Simulation summary

At the ωB97X-D3(BJ) level, the gas-phase silylation Ti(CH3)Cl3 + SiHCl3 → Ti(SiCl3)(CH3)Cl2 + HCl shows a Ti-Si distance (new bond in the first product) of 2.51 Å, a Ti-Si Mayer bond order (new bond in the first product) of 0.90, a Hirshfeld charge on the Ti in the first product of 0.40 e, a H-Cl distance (new bond in the second product) of 1.28 Å and a H-Cl Mayer bond order (new bond in the second product) of 0.99.